Formula & Case & Functional & Remark & Result \\
\hline
surface-hydroxylated m-ZrO$_{2}$($\bar{1}$11) (4.5 OH_br/nm²) & F atom (bonded to C; one of 2 alike) of intact adsorbed hexafluorobutadiene, θ = 0.75 nm⁻² & r2SCAN ΔSCF on r2SCAN+rVV10 geometries & not checked against measurements & core-level F 1s binding-energy shift relative to F bonded to C in gaseous C$_{4}$F$_{6}$, F-C 1.31 Å -1.70 eV; initial-state part of the F 1s shift (relative to F bonded to C in gaseous C4F6, F-C 1.31 Å) -0.72 eV; final-state (screening) part of the F 1s shift (relative to F bonded to C in gaseous C4F6, F-C 1.31 Å) -0.98 eV \\
surface-hydroxylated m-HfO$_{2}$(001) (7.6 OH_br/nm²) & F atom (bonded to B; accepting an H bond from O; one of 2 alike) of intact adsorbed BF3, θ = 0.95 nm⁻² & PBEsol ΔSCF on r2SCAN+rVV10 geometries & not checked against measurements & F 1s binding energy minus that of F bonded to B in gaseous BF$_{3}$ -3.58 eV \\
hydroxylated wurtzite ZnO(10$\bar{1}$0) (OH_t 3.0 nm⁻², OH_br 3.0 nm⁻², H$_{2}$O 3.0 nm⁻²) & F atom (in F5W; bonded to W; accepting an H bond from O; one of 4 alike) of the adsorbed product of the step O-H* + WF6 → O-WF5* + HF, θ = 0.75 nm⁻² & r2SCAN ΔSCF on r2SCAN+rVV10 geometries & not checked against measurements; the product may have lower forms; less sure, as electrons probably drifted into a level that the hole pulls down & F 1s binding energy minus that of F bonded to W in gaseous WF$_{6}$ -2.68 eV; core-hole screening part of the F 1s CLS relative to F bonded to W in an isolated WF$_{6}$ molecule -1.00 eV \\